r²SCAN gives TaTiCuO5 (space group C2/m, monoclinic) a modulus of rigidity (G) of 23 GPa and a Young's modulus of 65 GPa.
r²SCAN+U gives FeBi2O5 (space group P2_1, monoclinic) a modulus of rigidity (G) of 40 GPa and a Young's modulus of 95 GPa.
r²SCAN predicts that DyPtAu (space group Pnma) has a modulus of rigidity (G) of 36 GPa and a Young's modulus of 98 GPa.
r²SCAN+rVV10 gives CrXeF6 (space group P2_1/c, monoclinic) a modulus of rigidity (G) of 9 GPa and a Young's modulus of 22 GPa.
r²SCAN predicts that AgSbS2 (space group Pnma, orthorhombic) has a modulus of rigidity (G) of 14 GPa and a Young's modulus of 37 GPa.
r²SCAN gives Fe2BaO4 (space group I4_1/a, tetragonal) a modulus of rigidity (G) of 34 GPa and a Young's modulus of 92 GPa.
r²SCAN predicts that NbNaF6 (space group Fm-3m, cubic) has a modulus of rigidity (G) of 11 GPa and a Young's modulus of 29 GPa.
r²SCAN predicts that Co2FeMnY2Si4 (space group P-4m2, tetragonal) has a modulus of rigidity (G) of 95 GPa and a Young's modulus of 231 GPa.
r²SCAN+rVV10 predicts that delafossite RhCuO2 (space group R-3m, rhombohedral) has a modulus of rigidity (G) of 47.2 GPa and a Young's modulus of 131 GPa.
r²SCAN predicts that Ti4MnIn3 (space group P4/mmm) has a modulus of rigidity (G) of 46 GPa and a Young's modulus of 119 GPa.
r²SCAN predicts that CoCuNaSe2 (space group P3m1, trigonal) has a modulus of rigidity (G) of 22 GPa and a Young's modulus of 57 GPa.
r²SCAN predicts that nitratine (NaNO3) (space group R-3c, rhombohedral) has a modulus of rigidity (G) of 16 GPa and a Young's modulus of 41 GPa. In experiments on it, the shear modulus is 12 GPa (nitratine, single crystal, 298 K, isotropic average).
r²SCAN+rVV10 gives Rb3CaY3Te7 (space group R3m) a modulus of rigidity (G) of 19 GPa and a Young's modulus of 47 GPa.
r²SCAN gives Nb4TiTe2Se6 (space group P6_3/mmc, hexagonal) a modulus of rigidity (G) of 52 GPa and a Young's modulus of 125 GPa.
r²SCAN+rVV10 gives Ag2HgGeTe4 (space group I-42m) a modulus of rigidity (G) of 13 GPa and a Young's modulus of 36 GPa.
r²SCAN+U predicts that Fe7Co3ZnGeO16 (space group P1, triclinic) has a modulus of rigidity (G) of 72 GPa and a Young's modulus of 191 GPa.